First-principles data

Task: estimate the DD-PBE0 result for H_i in a melt-quenched a-InGaZnO₄ model, dT/dt = -270 K/ps during the quench (S5 (168-atom structural model)) (remark: a learned potential made the glass; the activation energy is too high, to judge by measurements; the highest saddle's energy is only estimated).
Answer: long-range diffusion barrier relative to the most stable site, q = +1 1.14 eV

Q: What does DD-PBE0 give for oxygen vacancy (V_O) in amorphous indium gallium oxide with In:Ga = 1:5 (S1 (180-atom structural model)) (remark: a learned potential made the glass; not checked against measurements)?
A: The long-range diffusion barrier relative to the most stable site, q = +2 is 1.70 eV.